Formula & Case & Method & Remark & Result \\
\hline
reaction Rh(C2H4)2(Cp)* → Rh(cyclo[CCHCHCHCH])(C2H4)2* + H* on Rh(111) precovered with 10.2 O per nm² & cell cross-section 1.57 nm^2 & harmonic transition-state theory on optB88-vdW//rev-vdW-DF2 & the same calculation in rev-vdW-DF2 missed its lab check on clean surfaces' barriers; any barrier to entering the layer is left out; may be too fast, as any rise to the separated fragments isn't counted & log10 of the reactive uptake coefficient at 300 °C, excluding site blocking by the layer 0.0 \\
reaction Ru(dmbd)(CO)3* → Ru(CO)3* + dmbd* on Ru(0001) precovered with 1.3 dmbd per nm² & 1.59 nm² cell, dmbd: 2,3-dimethylbutadiene & harmonic transition-state theory on optB88-vdW//rev-vdW-DF2 & the same calculation in rev-vdW-DF2 missed its lab check on clean surfaces' barriers; a lower path may have been missed; only an estimate, as no saddle converged; may be too fast, as any rise to the separated fragments isn't counted & log10 of the reactive uptake coefficient at 300 °C, excluding site blocking by the layer 0.0 \\
*NH$_3$ → *NH$_2$ + *H on N(CH$_3$)$_2$*-precovered Mo(110), 4.5 N(CH$_3$)$_2$* nm⁻² & cell cross-section 1.12 nm^2 & harmonic transition-state theory on rev-vdW-DF2 & this method missed its lab check on clean surfaces' barriers; the barrier may be too high, as the path starts above the reactants' lowest state; the layer rearranges into a higher form than its reference, and a lower one may exist; any barrier to entering the layer is left out & log10 of the reactive uptake coefficient at 300 °C, excluding site blocking by the layer -4.2 \\
reaction Ti(C6H6)2* → Ti(cyclo[CCHCHCHCHCH])(C6H6)* + H* on Si-terminated C54-TiSi2(111) precovered with 15.4 Si per nm² & cell cross-section 1.82 nm^2 & harmonic transition-state theory on r2SCAN+rVV10//rev-vdW-DF2 & the same calculation in rev-vdW-DF2 missed its lab check on clean surfaces' barriers; the barrier may be too high, as the path starts above the reactants' lowest state; the layer is metastable; the barrier may be too low, as DFT didn't follow the whole path & log10 of the reaction probability per gas-surface collision at 300 °C 0.0 \\
the reaction Si2H6* → 2 SiH3* on Si-terminated tetragonal MoSi2(112) precovered with 7.3 O per nm² & 1.24 nm² cell & harmonic transition-state theory on RPBE//rev-vdW-DF2 & the layer has a lower arrangement that the search missed; the surface itself rearranges; counts from the reactant's rearranged layer; may include a further rebuilding of the surface; any barrier to entering the layer is left out; DFT didn't follow the whole path & log10 of the reactive uptake coefficient at 300 °C, excluding site blocking by the layer -10.7 \\
CH$_3$CH(CH$_3$)OH* → CH$_3$C(CH$_3$)OH* + H* on Ir(111) precovered with 11.6 F/nm² & cell cross-section 1.03 nm^2 & harmonic transition-state theory on RPBE//rev-vdW-DF2 & the barrier may be too low, as DFT didn't follow the whole path; any barrier to entering the layer is left out; may be too fast, as any rise to the separated fragments isn't counted & log10 of the reactive uptake coefficient at 300 °C, excluding site blocking by the layer -2.4 \\
dissociation AlH$_2$(Me-amd)* → AlH$_2$* + Me-amd* on the Al/Ir-terminated IrAl(110) surface & Me-amd: N,N'-dimethylacetamidinate & harmonic transition-state theory on rev-vdW-DF2 & this method missed its lab check on barriers; the barrier may be far too high, as the path may not begin at the reactant's lowest pose; DFT didn't follow the whole path & log10 of the reaction probability per gas-surface collision at 300 °C 0.0 \\
reaction AlH3(N(CH3)3)* → AlH2(N(CH3)3)* + H* on Al-terminated θ-CuAl2(001) precovered with 21.9 Cu per nm² & cell cross-section 1.46 nm^2 & harmonic transition-state theory on rev-vdW-DF2 & this method missed its lab check on clean surfaces' barriers; the layer has a lower arrangement that the search missed; the barrier may be far too high, as the path may not begin at the reactant's lowest pose; the surface itself rearranges; counts from the reactant's rearranged layer; the top may be too high, as its layer is in a higher form than the reactant's; the layer is metastable; may be too fast, as any rise to the separated fragments isn't counted & log10 of the reaction probability per gas-surface collision at 300 °C 0.0 \\
the reaction H2* → 2 H* on Al/Sc-terminated Al3Sc(111) precovered with 13.8 N per nm² & 1.16 nm² cell & harmonic transition-state theory on optB88-vdW//rev-vdW-DF2 & the same calculation in rev-vdW-DF2 missed its lab check on clean surfaces' barriers; the surface itself rearranges; counts from the reactant's rearranged layer; the layer is metastable & log10 of the reactive uptake coefficient at 300 °C, excluding site blocking by the layer -8.6 \\